Relaxed structures from a DFT study of interstitial Ge near the interface of HfO2/SiO2 on Si0.75Ge0.25(001) strained to Si

They can include metastable forms and reference structures, such as a clean host or a free molecule. Learned potentials proposed many of the starting structures, and made any amorphous part.

A periodic cell (Ge23H4Hf33O130Si100), relaxed in r2SCAN:
290
Lattice="10.8885 0 0 0 10.8885 0 1.0626 -0.3853 38.1647" pbc="T T T"
O 2.923 2.679 0.186
Si 4.149 3.749 0.226
O 8.401 8.067 0.156
Si 9.538 9.237 0.224
Si 2.069 7.067 0.321
Si 4.181 9.345 0.332
Si 1.773 1.543 0.441
Si 7.245 6.964 0.441
Si 7.634 1.744 0.504
Si 9.24 3.514 0.495
Si 0.331 8.136 1.536
Si 5.781 2.692 1.615
Si 3.157 5.45 1.593
Si 8.593 -0.006 1.683
Ge 0.181 2.661 1.725
Ge 8.389 5.345 1.716
Ge 5.669 8.141 1.708
Ge 2.996 10.853 1.697
Si 4.438 1.322 3.018
Ge 1.647 4.15 2.966
Si 9.892 6.747 2.964
Si 1.612 9.464 3.046
Ge 7.103 9.572 3.027
Si 7.013 4.033 3.13
Si 4.395 6.735 3.122
Si 9.86 1.256 3.188
Ge 3.021 2.698 4.366
Si 8.435 2.667 4.443
Si 0.291 5.446 4.422
Si 2.99 8.121 4.414
Ge 8.494 8.107 4.373
Si 5.726 -0.005 4.45
Si 5.731 5.41 4.513
Si 0.342 10.81 4.503
Si 1.676 1.334 5.822
Si 7.081 1.331 5.801
Si 4.34 4.059 5.802
Si 9.819 4.054 5.788
Si 1.637 6.784 5.78
Si 7.115 6.778 5.83
Si 4.364 9.493 5.799
Si 9.823 9.477 5.798
Si 3.042 -0.002 7.185
Ge 8.447 -0.043 7.173
Si 0.289 2.692 7.176
Ge 5.689 2.675 7.167
Ge 2.985 5.428 7.186
Si 8.485 5.427 7.18
Ge 0.257 8.097 7.187
Si 5.736 8.142 7.186
Si 4.364 1.33 8.604
Si 9.818 1.333 8.552
Si 1.615 4.061 8.571
Ge 7.07 4.083 8.557
Si 4.387 6.777 8.567
Si 9.789 6.758 8.613
Ge 1.639 9.525 8.557
Si 7.08 9.492 8.581
Si 5.758 -0.012 9.949
Si 11.11 -0.041 9.934
Si 3.015 2.748 9.923
Ge 8.424 2.66 9.964
Si 5.7 5.427 9.965
Si 11.16 5.407 9.963
Ge 3.028 8.137 9.972
Si 8.427 8.142 9.963
Si 1.619 1.356 11.158
Si 9.761 4.078 11.299
Si 1.621 6.77 11.34
Si 7.046 6.793 11.308
Si 4.433 9.529 11.303
Si 7.062 1.306 11.412
Si 4.372 4.074 11.376
Si 9.758 9.505 11.371
Ge 3.022 0.07 12.535
Ge 11.109 2.62 12.559
Ge 8.392 5.438 12.712
Si 3.031 5.496 12.716
Si 11.154 8.139 12.7
Si 8.392 -0.062 12.813
Si 5.719 2.692 12.782
Ge 5.734 8.156 12.759
Ge 1.609 4.04 13.895
Si 1.696 9.561 13.893
Si 4.342 1.301 14.108
Si 9.813 1.289 14.082
Si 9.794 6.815 14.1
Si 7.032 4.073 14.179
Si 4.28 6.887 14.194
Ge 7.077 9.491 14.359
Si 2.679 2.472 15.245
Si 0.587 0.143 15.308
Si 8.755 2.938 15.34
Si 10.968 5.176 15.254
Si 3.299 8.739 15.381
Si 5.103 10.382 15.428
Si 5.875 5.733 15.454
Si 8.288 7.804 15.632
O 1.616 1.336 15.756
O 9.869 4.062 15.822
O 7.106 6.713 15.905
H 0.852 5.782 16.359
O 3.074 3.292 16.59
O 8.204 2.169 16.676
O 11.216 10.21 16.711
H 5.354 -0.084 16.836
O 5.116 5.402 16.862
O 2.509 8.623 16.852
O 8.926 8.073 17.125
Si 1.298 9.335 17.694
O 6.488 3.558 18.021
Si 2.597 3.368 18.132
Si 7.862 2.711 18.162
O 10.035 5.895 18.154
O 1.073 3.963 18.256
Si 5.316 4.645 18.266
Si 9.801 7.486 18.367
O 11.241 8.223 18.395
O 2.683 1.888 18.75
O 9.226 3.457 18.672
O 3.834 4.206 18.796
Si 10.503 4.481 18.817
O 1.964 10.25 18.852
O 7.421 1.51 19.125
O 5.94 5.573 19.438
Si 2.049 0.75 19.686
O 9.006 7.734 19.787
O 11.429 1.273 20.026
O 6.63 10.083 20.139
Si 7.501 0.554 20.411
O 10.71 4.748 20.388
O 9.098 0.267 20.596
O 2.897 0.575 21.044
Si 6.343 5.2 20.962
Si 10.366 1.045 21.198
O 7.787 4.548 21.25
Si 9.165 8.003 21.381
Hf 5.949 8.818 21.47
O 5.234 4.173 21.59
O 6.328 6.676 21.657
O 7.042 1.222 21.8
O 3.203 5.775 21.823
O 10.318 8.983 21.752
O 9.996 2.43 22.04
Hf 9.678 4.48 21.983
O 4.094 8.25 22.032
O 9.291 6.597 22.239
O 7.813 8.577 22.194
O 2.798 3.157 22.316
Si 3.837 4.378 22.346
O 1.498 7.712 22.312
O 11.035 0.309 22.479
Si 2.963 7.204 22.526
O 5.349 10.296 22.731
Hf 3.097 1.055 22.95
O 11.243 4.833 23.303
Hf 0.649 9.259 23.281
Hf 7.531 6.655 23.474
O 2.542 9.971 23.454
Hf 6.53 0.874 23.686
O 4.854 1.983 23.728
O 1.546 1.84 23.904
O 3.787 4.611 24.007
O 6.413 5.033 23.971
Hf 10.387 1.569 24.095
O 8.806 4.889 24.099
O 8.358 2.013 24.152
O 3.296 7.224 24.205
O 5.827 7.641 24.178
Hf 1.79 3.853 24.338
Hf 4.392 9.218 24.284
O 11.412 7.858 24.819
Hf 10.373 6.067 24.876
O 8.67 7.487 24.922
O 10.567 10.627 24.863
O 6.167 10.177 25.046
Hf 4.981 5.95 25.132
O 3.668 0.37 25.209
Hf 7.451 3.635 25.16
O 10.938 3.093 25.407
O 1.318 5.509 25.626
O 6.527 1.702 25.696
Hf 4.483 2.233 25.864
O 2.66 3.047 26.072
O 5.534 4.041 26.079
Hf 2.105 7.342 26.167
O 3.663 8.801 26.186
O 6.623 6.319 26.463
O 3.706 6.034 26.674
O 9.708 6.025 26.737
O 8.54 9.803 26.664
Hf 6.766 -0.202 26.908
Hf 8.232 7.625 26.917
Hf 10.463 10.453 26.918
O 1.387 0.801 26.967
O 1.229 9.146 27.014
O 7.93 3.804 27.055
Hf 2.954 10.505 27.056
O 9.849 1.48 27.19
Hf 0.874 2.744 27.314
O 4.624 0.938 27.505
O 6.424 8.861 27.706
Hf 6.437 4.96 28.028
O 9.916 7.974 28.148
O 1.901 6.936 28.234
O 7.194 1.177 28.345
O 10.324 3.952 28.322
Hf 8.807 2.546 28.525
O 2.156 3.837 28.502
O 4.821 3.725 28.592
Hf 3.323 5.494 28.656
O 7.941 6.234 28.672
Hf 9.875 5.892 28.881
O 5.157 6.426 29.014
O 2.701 9.789 29.026
O 10.557 10.356 28.984
Hf 11.66 8.541 29.117
Hf 5.515 1.931 29.336
O 0.848 1.895 29.442
O 7.2 3.502 29.545
Hf 5.7 8.372 29.534
O 5.355 10.53 29.819
O 3.635 1.556 30.032
O 10.99 6.965 30.255
O 9.216 1.951 30.421
Hf 2.242 2.975 30.365
O 7.317 8.288 30.518
O 2.856 5.11 30.58
Hf 10.81 0.51 30.682
Hf 3.562 10.426 30.681
O 9.406 4.78 30.767
O 4.321 8.5 31.025
O 11.698 9.38 31.011
O 5.74 2.535 31.384
Hf 7.798 3.256 31.551
O 0.894 3.754 31.742
O 1.756 0.941 31.772
Si 10.422 4.603 31.998
Si 7.581 8.4 32.108
O 9.747 -0.04 32.264
O 3.374 3.371 32.33
O 6.911 4.923 32.289
Hf 11.023 7.917 32.274
O 2.263 7.219 32.397
O 9.026 7.798 32.387
Hf 2.399 5.208 32.573
O 7.318 9.916 32.589
O 7.741 1.656 32.731
Si 4.719 2.542 32.669
O 2.989 9.818 32.732
O 4.133 1.02 32.822
O 11.118 5.846 32.761
O 6.306 7.584 32.828
Si 8.357 0.205 33.031
O 9.427 3.745 33.017
Si 2.58 0.464 33.125
O 4.525 5.94 33.103
Hf 3.916 8.013 33.079
Si 6.176 5.958 33.247
O 5.416 3.125 34.025
O 11.071 8.722 34.084
O 8.535 0.052 34.647
O 1.975 0.696 34.566
Si 9.675 3.633 34.672
O 2.309 5.088 34.697
O 6.893 6.002 34.714
O 11.223 3.258 34.78
O 3.241 7.587 34.921
O 8.675 2.592 35.338
O 9.316 5.066 35.275
O 9.064 7.603 35.433
Si 10.615 8.153 35.516
O 3.837 1.897 35.632
Si 5.32 2.501 35.553
Si 8.234 6.217 35.617
Si 2.292 6.488 35.61
Si 8.021 1.156 35.693
O 6.416 1.324 35.658
Si 3.157 0.305 35.819
O 11.63 6.904 35.811
Ge 1.74 3.509 35.888
O 5.567 3.574 36.772
O 10.813 9.179 36.785
O 2.733 5.945 37.075
O 2.21 0.673 37.185
O 8.443 0.723 37.175
O 7.743 6.072 37.156
H 10.676 3.534 37.273
H 5.934 9.57 37.335
O 4.143 7.86 37.975

A periodic cell (Ge23H4Hf33O130Si100, charge +1, net moment 1 μB), relaxed in r2SCAN:
290
Lattice="10.8885 0 0 0 10.8885 0 1.0626 -0.3853 38.1647" pbc="T T T"
O 8.415 8.086 0.131
O 2.931 2.668 0.173
Si 9.541 9.264 0.216
Si 4.156 3.749 0.251
Si 2.074 7.101 0.326
Si 7.26 6.985 0.435
Si 4.189 9.371 0.367
Si 1.808 1.544 0.549
Si 7.649 1.761 0.506
Si 9.252 3.541 0.497
Si 0.333 8.159 1.538
Si 5.795 2.702 1.627
Si 3.16 5.469 1.587
Si 8.603 0.012 1.69
Ge 0.179 2.692 1.749
Ge 8.398 5.37 1.721
Ge 5.692 8.159 1.713
Ge 3.027 10.855 1.776
Ge 1.664 4.171 2.981
Si 9.903 6.767 2.971
Ge 7.118 9.591 3.04
Si 4.468 1.346 3.059
Si 7.027 4.05 3.136
Si 4.405 6.75 3.119
Si 1.609 9.464 3.075
Si 9.867 1.268 3.202
Ge 3.034 2.719 4.387
Si 0.3 5.464 4.431
Si 3 8.126 4.428
Ge 8.505 8.123 4.384
Si 5.747 0.005 4.476
Si 8.444 2.682 4.454
Si 5.741 5.426 4.515
Si 0.348 10.825 4.52
Si 1.686 1.348 5.835
Si 7.097 1.346 5.82
Si 4.354 4.08 5.816
Si 9.83 4.068 5.796
Si 1.649 6.793 5.795
Si 7.123 6.792 5.837
Si 4.373 9.502 5.81
Si 9.831 9.491 5.813
Si 3.051 0.008 7.194
Ge 8.459 -0.03 7.19
Si 0.298 2.706 7.186
Ge 5.699 2.69 7.178
Ge 2.996 5.441 7.2
Si 8.493 5.439 7.186
Ge 0.268 8.109 7.197
Si 5.745 8.152 7.196
Si 4.374 1.341 8.612
Si 9.831 1.345 8.564
Si 1.625 4.071 8.581
Ge 7.081 4.096 8.567
Si 4.397 6.789 8.579
Si 9.798 6.769 8.62
Ge 1.649 9.537 8.567
Si 7.089 9.503 8.59
Si 11.12 -0.031 9.943
Si 3.025 2.757 9.93
Si 5.766 -0.002 9.955
Ge 8.433 2.671 9.973
Si 0.28 5.418 9.969
Si 5.71 5.437 9.974
Ge 3.037 8.147 9.981
Si 8.436 8.152 9.969
Si 1.63 1.365 11.165
Si 9.77 4.088 11.305
Si 1.628 6.779 11.345
Si 7.056 6.804 11.314
Si 4.442 9.54 11.309
Si 7.07 1.315 11.417
Si 4.381 4.082 11.382
Si 9.766 9.514 11.378
Ge 3.032 0.078 12.541
Ge 11.117 2.628 12.562
Ge 8.401 5.448 12.716
Si 3.038 5.503 12.719
Si 11.161 8.147 12.705
Si 8.398 -0.054 12.817
Si 5.726 2.699 12.787
Ge 5.742 8.165 12.764
Ge 1.615 4.047 13.897
Si 1.705 9.568 13.895
Si 4.351 1.307 14.114
Si 9.821 1.295 14.083
Si 9.802 6.822 14.105
Si 7.041 4.081 14.178
Si 4.287 6.893 14.194
Ge 7.083 9.499 14.364
Si 2.684 2.475 15.245
Si 0.594 0.147 15.309
Si 8.763 2.946 15.337
Si 10.976 5.182 15.258
Si 3.306 8.742 15.383
Si 5.109 10.387 15.435
Si 5.882 5.738 15.452
Si 8.291 7.81 15.633
O 1.622 1.34 15.758
O 9.877 4.067 15.826
O 7.109 6.72 15.907
H 0.863 5.786 16.362
O 3.079 3.297 16.588
O 8.203 2.175 16.668
O 11.219 10.209 16.709
H 5.361 -0.08 16.843
O 2.51 8.616 16.849
O 5.12 5.399 16.857
O 8.927 8.079 17.128
Si 1.3 9.33 17.689
O 6.479 3.547 18.027
Si 2.597 3.369 18.127
O 10.036 5.893 18.147
Si 7.859 2.708 18.155
O 1.07 3.957 18.251
Si 5.311 4.64 18.259
Si 9.803 7.483 18.362
O 11.242 8.222 18.397
O 2.688 1.889 18.745
O 9.22 3.457 18.672
O 3.829 4.211 18.796
Si 10.5 4.477 18.805
O 1.97 10.244 18.846
O 7.429 1.498 19.113
O 5.937 5.568 19.434
Si 2.051 0.747 19.672
O 9.005 7.719 19.786
O 11.43 1.27 20.014
O 6.635 10.071 20.123
Si 7.505 0.543 20.396
O 10.706 4.742 20.38
O 9.1 0.252 20.591
O 2.896 0.569 21.035
Si 6.33 5.183 20.955
Si 10.369 1.033 21.182
O 7.776 4.541 21.257
Si 9.157 7.987 21.377
Hf 5.946 8.8 21.439
O 5.223 4.153 21.582
O 6.306 6.656 21.659
O 7.041 1.21 21.787
O 3.196 5.759 21.818
O 10.298 8.976 21.759
O 9.99 2.415 22.032
Hf 9.672 4.467 21.965
O 4.095 8.237 22.055
O 9.287 6.582 22.242
O 7.797 8.552 22.183
O 2.779 3.147 22.311
Si 3.826 4.361 22.337
O 1.493 7.706 22.295
O 11.048 0.301 22.465
Si 2.954 7.187 22.519
O 5.36 10.271 22.712
Hf 3.079 1.045 22.936
O 11.23 4.82 23.298
Hf 11.532 9.248 23.268
O 2.538 9.96 23.447
Hf 7.516 6.627 23.459
Hf 6.52 0.86 23.665
O 4.844 1.965 23.713
O 1.536 1.832 23.907
O 3.779 4.587 24.002
O 6.399 5.005 23.974
Hf 10.377 1.56 24.072
O 8.346 1.999 24.148
O 8.793 4.87 24.096
O 3.279 7.198 24.2
O 5.818 7.611 24.188
Hf 1.779 3.843 24.328
Hf 4.392 9.19 24.255
O 11.399 7.842 24.803
Hf 10.358 6.051 24.861
O 8.653 7.468 24.91
O 10.551 10.619 24.851
O 6.149 10.162 25.034
Hf 4.969 5.929 25.127
O 3.653 0.367 25.201
Hf 7.446 3.618 25.156
O 10.921 3.079 25.402
O 1.3 5.495 25.622
O 6.513 1.685 25.691
Hf 4.469 2.224 25.848
O 2.645 3.038 26.072
O 5.524 4.025 26.093
Hf 2.089 7.332 26.145
O 3.646 8.787 26.162
O 6.61 6.297 26.466
O 3.691 6.02 26.67
O 9.686 6.004 26.727
O 8.527 9.79 26.651
Hf 6.758 -0.211 26.886
Hf 8.216 7.606 26.896
Hf 10.449 10.44 26.897
O 1.366 0.791 26.961
O 1.208 9.133 26.991
Hf 2.941 10.498 27.015
O 7.916 3.783 27.062
O 9.834 1.465 27.195
Hf 0.857 2.734 27.294
O 4.595 0.939 27.506
O 6.409 8.847 27.684
Hf 6.42 4.939 28.023
O 9.901 7.957 28.131
O 1.878 6.92 28.221
O 7.17 1.156 28.349
O 10.311 3.931 28.325
Hf 8.789 2.529 28.518
O 2.138 3.828 28.501
O 4.798 3.705 28.611
Hf 3.305 5.489 28.637
O 7.922 6.218 28.672
Hf 9.856 5.88 28.861
O 5.143 6.407 29.007
O 2.683 9.756 28.981
O 10.542 10.336 28.98
Hf 11.646 8.524 29.092
Hf 5.493 1.912 29.332
O 0.857 1.869 29.455
Hf 5.704 8.35 29.502
O 7.177 3.471 29.555
O 5.32 10.491 29.804
O 3.624 1.523 30.076
O 10.963 6.965 30.25
O 9.211 1.931 30.421
Hf 2.241 2.967 30.35
O 7.317 8.316 30.504
O 2.844 5.112 30.578
Hf 3.521 10.374 30.63
Hf 10.796 0.492 30.666
O 9.381 4.765 30.757
O 4.285 8.45 30.976
O 11.742 9.37 30.997
O 5.724 2.515 31.409
Hf 7.789 3.227 31.546
O 11.77 3.749 31.721
O 1.736 0.921 31.822
Si 10.405 4.596 31.977
Si 7.574 8.39 32.094
O 9.727 -0.099 32.235
O 3.357 3.373 32.344
O 6.909 4.887 32.311
Hf 11.008 7.917 32.25
O 2.247 7.207 32.397
O 9.013 7.778 32.382
Hf 2.362 5.197 32.544
O 7.3 9.888 32.631
O 7.746 1.631 32.739
Si 4.708 2.559 32.69
O 11.101 5.838 32.744
O 3.061 9.81 32.74
O 6.29 7.554 32.782
O 4.125 1.056 32.947
Si 8.359 0.176 33.03
O 9.431 3.729 33.01
Hf 3.942 7.963 32.999
Si 2.602 0.436 33.115
O 4.522 5.915 33.117
Si 6.176 5.939 33.248
O 5.394 3.149 34.057
O 11.061 8.748 34.059
O 8.583 0.045 34.646
O 1.992 0.574 34.595
Si 9.683 3.658 34.659
O 2.303 5.173 34.703
O 6.891 6.027 34.713
O 11.25 3.333 34.776
O 3.27 7.69 34.903
O 8.726 2.59 35.343
O 9.311 5.087 35.257
O 9.067 7.627 35.425
Si 10.608 8.2 35.501
O 6.462 1.318 35.633
Si 5.379 2.503 35.566
Si 8.236 6.242 35.613
Si 2.321 6.596 35.596
Si 8.073 1.151 35.689
O 3.911 1.83 35.678
O 11.651 6.973 35.805
Si 3.045 0.462 35.87
Ge 1.72 3.705 35.892
O 5.583 3.56 36.788
O 10.809 9.227 36.772
O 2.755 6.011 37.05
O 8.467 0.728 37.177
O 7.753 6.089 37.15
O 2.258 0.572 37.28
H 10.72 3.572 37.278
H 5.893 9.627 37.351
O 4.135 7.912 37.986

A periodic cell (Ge23H4Hf33O130Si100, charge +2), relaxed in r2SCAN:
290
Lattice="10.8885 0 0 0 10.8885 0 1.0626 -0.3853 38.1647" pbc="T T T"
O 2.932 2.685 0.22
Si 4.157 3.759 0.226
O 8.406 8.094 0.173
Si 9.541 9.264 0.199
Si 2.074 7.088 0.302
Si 4.176 9.388 0.312
Si 7.245 6.992 0.417
Si 1.786 1.56 0.492
Si 7.643 1.76 0.484
Si 9.234 3.55 0.473
Si 0.336 8.158 1.523
Si 5.794 2.706 1.615
Si 3.161 5.471 1.584
Si 8.604 0.018 1.679
Ge 0.162 2.708 1.736
Ge 8.385 5.371 1.723
Ge 5.675 8.18 1.705
Ge 3.005 10.865 1.745
Si 9.901 6.768 2.946
Si 4.46 1.341 3.024
Ge 1.658 4.173 2.957
Ge 7.115 9.595 3.018
Si 7.018 4.049 3.129
Si 4.4 6.759 3.106
Si 1.606 9.467 3.054
Si 9.863 1.276 3.188
Ge 3.028 2.718 4.378
Si 0.287 5.46 4.427
Si 2.995 8.132 4.422
Ge 8.504 8.121 4.379
Si 5.739 0.007 4.468
Si 8.438 2.686 4.452
Si 5.735 5.432 4.509
Si 0.345 10.829 4.508
Si 1.681 1.35 5.822
Si 7.09 1.346 5.807
Si 4.35 4.082 5.8
Si 9.822 4.068 5.79
Si 1.641 6.791 5.778
Si 7.119 6.793 5.825
Si 4.367 9.505 5.799
Si 9.828 9.494 5.797
Si 3.046 0.011 7.192
Ge 8.451 -0.033 7.19
Si 0.294 2.707 7.185
Ge 5.695 2.693 7.181
Ge 2.987 5.438 7.2
Si 8.487 5.441 7.188
Ge 0.261 8.11 7.196
Si 5.741 8.155 7.193
Si 4.367 1.343 8.606
Si 9.824 1.345 8.554
Si 1.619 4.07 8.578
Ge 7.077 4.098 8.563
Si 4.394 6.788 8.566
Si 9.791 6.771 8.615
Ge 1.644 9.537 8.556
Si 7.083 9.501 8.587
Si 11.113 -0.032 9.949
Si 3.019 2.758 9.936
Si 5.76 -0.001 9.959
Ge 8.429 2.668 9.985
Si 5.703 5.439 9.984
Si 11.163 5.419 9.973
Ge 3.031 8.146 9.985
Si 8.431 8.151 9.975
Si 1.624 1.362 11.162
Si 9.765 4.092 11.304
Si 1.622 6.78 11.345
Si 7.052 6.804 11.315
Si 4.438 9.535 11.305
Si 7.062 1.313 11.421
Si 4.374 4.082 11.386
Si 9.758 9.514 11.379
Ge 3.022 0.074 12.558
Ge 11.114 2.626 12.581
Ge 8.393 5.444 12.738
Si 3.032 5.505 12.727
Si 11.154 8.145 12.713
Si 8.391 -0.057 12.826
Si 5.721 2.701 12.798
Ge 5.739 8.166 12.782
Ge 1.608 4.055 13.902
Si 1.697 9.561 13.899
Si 4.345 1.308 14.118
Si 9.814 1.291 14.086
Si 9.798 6.821 14.111
Si 7.033 4.077 14.191
Si 4.277 6.896 14.2
Ge 7.078 9.501 14.374
Si 0.586 0.141 15.327
Si 2.674 2.483 15.264
Si 10.973 5.184 15.281
Si 8.756 2.937 15.361
Si 3.296 8.745 15.401
Si 5.871 5.737 15.476
Si 5.105 10.396 15.45
O 1.61 1.342 15.745
Si 8.292 7.808 15.655
O 9.873 4.063 15.814
O 7.105 6.72 15.893
H 0.864 5.79 16.377
O 3.064 3.306 16.594
O 8.201 2.161 16.677
O 11.217 10.2 16.712
H 5.367 -0.07 16.854
O 5.105 5.411 16.869
O 2.501 8.616 16.853
O 8.929 8.076 17.134
Si 1.295 9.328 17.714
O 6.476 3.553 17.989
Si 2.587 3.369 18.147
O 10.032 5.889 18.137
Si 7.849 2.708 18.171
O 1.062 3.961 18.248
Si 5.311 4.64 18.275
Si 9.798 7.475 18.384
O 11.239 8.213 18.398
O 2.681 1.881 18.736
O 9.215 3.458 18.659
O 3.827 4.208 18.798
Si 10.494 4.479 18.823
O 1.97 10.249 18.848
O 7.4 1.508 19.123
O 5.949 5.561 19.436
Si 2.052 0.75 19.691
O 8.995 7.716 19.789
O 11.432 1.271 20.019
O 6.631 10.071 20.125
Si 7.499 0.541 20.406
O 10.702 4.75 20.386
O 9.1 0.265 20.564
O 2.905 0.571 21.039
Si 6.343 5.189 20.967
Si 10.362 1.037 21.187
O 7.786 4.535 21.244
Si 9.16 7.994 21.386
Hf 5.947 8.811 21.464
O 5.23 4.161 21.581
O 6.328 6.667 21.654
O 10.317 8.975 21.732
O 7.05 1.205 21.799
O 3.202 5.762 21.815
O 9.99 2.422 22.028
Hf 9.671 4.469 21.987
O 4.095 8.239 22.033
O 9.287 6.588 22.241
O 7.81 8.571 22.193
O 2.795 3.145 22.31
Si 3.834 4.366 22.341
O 1.497 7.705 22.296
O 11.027 0.298 22.468
Si 2.96 7.191 22.517
O 5.345 10.288 22.723
Hf 3.097 1.047 22.951
O 11.239 4.824 23.298
Hf 11.535 9.247 23.267
O 2.537 9.962 23.446
Hf 7.525 6.645 23.473
Hf 6.527 0.863 23.683
O 4.855 1.976 23.726
O 1.54 1.83 23.898
O 3.784 4.597 24.002
O 6.409 5.019 23.968
Hf 10.381 1.558 24.083
O 8.353 2.005 24.149
O 8.802 4.876 24.092
O 3.289 7.209 24.197
O 5.823 7.627 24.176
Hf 1.787 3.843 24.33
Hf 4.389 9.202 24.27
O 11.407 7.844 24.804
Hf 10.369 6.053 24.87
O 8.668 7.475 24.917
O 10.56 10.617 24.855
O 6.158 10.164 25.04
Hf 4.976 5.938 25.124
O 3.661 0.365 25.199
Hf 7.45 3.623 25.156
O 10.931 3.082 25.4
O 1.311 5.496 25.623
O 6.524 1.688 25.698
Hf 4.479 2.227 25.86
O 2.653 3.037 26.069
O 5.531 4.031 26.082
Hf 2.096 7.333 26.149
O 3.655 8.79 26.172
O 6.619 6.301 26.459
O 3.699 6.023 26.667
O 9.696 6.005 26.731
O 8.534 9.791 26.657
Hf 6.763 -0.214 26.897
Hf 8.225 7.611 26.906
Hf 10.456 10.441 26.903
O 1.376 0.792 26.963
O 1.217 9.134 26.998
Hf 2.947 10.498 27.029
O 7.924 3.786 27.059
O 9.842 1.468 27.191
Hf 0.863 2.734 27.297
O 4.607 0.931 27.506
O 6.42 8.843 27.691
Hf 6.429 4.942 28.02
O 9.91 7.956 28.138
O 1.885 6.918 28.223
O 10.318 3.932 28.326
O 7.181 1.156 28.351
Hf 8.797 2.529 28.518
O 2.148 3.822 28.5
O 4.809 3.701 28.594
Hf 3.312 5.484 28.632
O 7.93 6.218 28.671
Hf 9.864 5.878 28.865
O 5.148 6.405 29.006
O 2.69 9.761 28.995
O 10.55 10.338 28.982
Hf 11.655 8.526 29.096
Hf 5.503 1.912 29.33
O 0.855 1.87 29.454
Hf 5.705 8.348 29.509
O 7.186 3.476 29.55
O 5.332 10.491 29.808
O 3.632 1.526 30.066
O 10.973 6.962 30.255
O 9.212 1.932 30.424
Hf 2.244 2.96 30.351
O 7.319 8.296 30.509
O 2.851 5.108 30.572
Hf 3.535 10.384 30.645
Hf 10.803 0.492 30.672
O 9.389 4.766 30.761
O 4.297 8.455 30.992
O 11.735 9.369 31.001
O 5.735 2.516 31.4
Hf 7.795 3.23 31.541
O 0.89 3.748 31.726
O 1.747 0.921 31.814
Si 10.415 4.594 31.981
Si 7.576 8.389 32.097
O 9.735 -0.087 32.248
Hf 11.013 7.909 32.243
O 3.366 3.369 32.339
O 6.915 4.892 32.306
O 2.253 7.208 32.398
O 9.017 7.781 32.394
Hf 2.38 5.199 32.532
O 7.303 9.893 32.615
O 7.748 1.638 32.748
Si 4.714 2.548 32.677
O 3.047 9.808 32.743
O 11.109 5.835 32.752
O 6.295 7.559 32.8
O 4.136 1.042 32.916
Si 8.357 0.18 33.025
O 9.434 3.73 33.014
Hf 3.939 7.976 33.015
Si 2.602 0.441 33.125
O 4.523 5.915 33.111
Si 6.175 5.939 33.24
O 5.4 3.139 34.047
O 11.074 8.731 34.063
O 8.561 0.039 34.647
O 2.009 0.607 34.599
Si 9.683 3.641 34.657
O 2.3 5.13 34.702
O 6.893 6.012 34.712
O 11.24 3.288 34.784
O 3.266 7.643 34.911
O 9.32 5.071 35.272
O 8.712 2.59 35.354
O 9.071 7.613 35.44
Si 10.617 8.177 35.491
Si 5.35 2.499 35.554
Si 8.24 6.226 35.597
Si 2.311 6.551 35.588
Si 8.052 1.151 35.677
O 6.444 1.325 35.66
O 3.878 1.861 35.689
O 11.649 6.95 35.827
Si 3.122 0.369 35.859
Ge 1.75 3.624 35.857
O 5.573 3.571 36.781
O 10.804 9.212 36.77
O 2.753 5.982 37.055
O 7.752 6.085 37.147
O 8.454 0.719 37.173
O 2.231 0.625 37.253
H 10.688 3.601 37.27
H 5.918 9.614 37.309
O 4.15 7.889 37.985
